Compound  Symmetry  Case  Theory  Remark  Ionization energy [eV]
trigonal MgCd2S2Te  No. 156  (11-20) surface plane, 8.5 Å thick film  hybrid DFT (HSE06)  -  6.01
Ga5P4As  I-4m2  (100) surface, 7.8 Å film  AM05  -  5.04
rhombohedral Cd2Hg3S2Te3  No. 160  (11-20) surface plane, 4.4 Å thick film  DFT (r2SCAN)  -  5.50
rhombohedral SbInSeTe2  No. 160  2D form, 2-layer  r²SCAN+D3(BJ)  doubtful  4.43
monoclinic ordered HfS1.2Se0.8  No. 12  2D form, 2-layer  r²SCAN+D3(BJ)  -  6.23
orthorhombic Ba2ZnBi2  No. 36  (100) surface plane, 9.7 Å thick film  DFT (r2SCAN)  -  3.54
monoclinic ScSeS  No. 12  (001) surface plane, 10.1 Å thick film  hybrid DFT (HSE06)  -  5.70
trigonal Rb2NaIrBr6  No. 164  (11-20) surface plane, 11.0 Å thick film  hybrid DFT (HSE06)  -  6.27
Cd2STe  Pmc21  (010) surface, 15.0 Å film  DFT (LDA)  -  5.42
Ag2ClBr  Fmm2  (010) surface, 17.7 Å film  DFT (r2SCAN)  -  6.40
monoclinic Sb6Se4Te5  No. 12  2D form, 1 ML  HISS  -  5.34
monoclinic Y2Sc2AlN5  No. 12  (100) surface plane, 14.1 Å thick film  DFT (r2SCAN)  -  2.77